HSE gives cubic titanium disulfide (under uniaxial strain of -0.8% in the [001] direction) a calculated lowest direct bandgap of 0.225 eV.
HSE12+SOC predicts that monoclinic Pt2Ta3ZrGe4 in Cm (+1% strain along [001], no Poisson relaxation) has a calculated VBM–CBM gap of 0.0 eV.